* amorphous InGaZnO4, In atom (neighbours O at 2.02, 2.07, 2.08 and 2.18 Å; nearest metal Ga at 2.98 Å; 1.85 Å from the defect) at an O vacancy with one H 4.1 Å away (charge 0; as H on metal; the missing O was bonded to 2 In, 1 Ga and 1 Zn; the metals nearest to the vacant site are In at 1.9 Å, In at 2.1 Å, Zn at 2.2 Å, Ga at 3.3 Å and Ga at 3.4 Å): r²SCAN (remark: not checked against measurements; a learned potential made the glass; it may ionize in a larger cell; this method's Ga and In couplings were 30 to 70% too small in two measured radicals; the isotropic part lacks core polarization; this form is never the stable one in HSE06) ¹¹⁵In hyperfine tensor average (A_xx + A_yy + A_zz)/3 391 MHz, ¹¹⁵In A-tensor principal value (smallest by absolute value) 364 MHz, ¹¹⁵In hyperfine coupling tensor principal component (intermediate in magnitude) 370 MHz, principal ¹¹⁵In hyperfine coupling constant of greatest magnitude 439 MHz
* non-crystalline In–Ga–Zn oxide with [In]:[Ga]:[Zn] = 2:1:1, In atom (neighbours O at 2.11, 2.11, 2.11, 2.16 and 2.17 Å; nearest metal In at 3.06 Å; 4.85 Å from the defect) at an O vacancy with one H 2.0 Å away (charge 0; as H on metal; the missing O was bonded to 2 In and 2 Zn; the metals nearest to the vacant site are In at 2.1 Å, In at 2.2 Å, Zn at 2.2 Å, Zn at 2.4 Å and Zn at 3.4 Å): LAK on r2SCAN geometries (remark: not checked against measurements; a learned potential made the glass; it may ionize in a larger cell; the isotropic part lacks core polarization; this form is never the stable one in HSE06) ¹¹⁵In hyperfine tensor average (A_xx + A_yy + A_zz)/3 94.0 MHz, ¹¹⁵In A-tensor principal value (smallest by absolute value) 92.0 MHz, ¹¹⁵In hyperfine coupling tensor principal component (intermediate in magnitude) 92.0 MHz, principal ¹¹⁵In hyperfine coupling constant of greatest magnitude 97.0 MHz
* amorphous In-Zn-O with In:Zn = 5:1, In atom (neighbours O at 2.02, 2.14, 2.21, 2.22, 2.37 and 2.51 Å; nearest metal In at 3.25 Å; 4.41 Å from the defect) at an O vacancy with one H 2.5 Å away (charge 0; as H on metal; the missing O was bonded to 3 In and 1 Zn; the metals nearest to the vacant site are In at 2.0 Å, In at 2.4 Å, In at 2.5 Å, In at 2.5 Å and Zn at 3.7 Å): r²SCAN (remark: not checked against measurements; a learned potential made the glass; it may ionize in a larger cell; this method's Ga and In couplings were 30 to 70% too small in two measured radicals; the isotropic part lacks core polarization; this form is never the stable one in HSE06) ¹¹⁵In hyperfine tensor average (A_xx + A_yy + A_zz)/3 67.5 MHz, ¹¹⁵In A-tensor principal value (smallest by absolute value) 65.4 MHz, ¹¹⁵In hyperfine coupling tensor principal component (intermediate in magnitude) 65.9 MHz, principal ¹¹⁵In hyperfine coupling constant of greatest magnitude 71.2 MHz
* non-crystalline In–Ga–Zn oxide with [In]:[Ga]:[Zn] = 4:2:3, In atom (neighbours O at 2.13, 2.17, 2.17, 2.18 and 2.26 Å; H at 2.13 Å; nearest metal In at 2.92 Å; 2.03 Å from the defect) at an O vacancy holding one H (charge 0; as H on metal; the missing O was bonded to 3 In; nearest metals In at 2.0 Å, In at 2.0 Å, In at 2.3 Å, Zn at 2.8 Å and Zn at 3.0 Å): HSE06 on r2SCAN geometries (remark: not checked against measurements; a learned potential made the glass; it may ionize in a larger cell; this method's Ga and In couplings were 30 to 70% too small in two measured radicals; the isotropic part lacks core polarization; this form is never the stable one in HSE06) ¹¹⁵In hyperfine tensor average (A_xx + A_yy + A_zz)/3 166 MHz, ¹¹⁵In A-tensor principal value (smallest by absolute value) 152 MHz, ¹¹⁵In hyperfine coupling tensor principal component (intermediate in magnitude) 155 MHz, principal ¹¹⁵In hyperfine coupling constant of greatest magnitude 191 MHz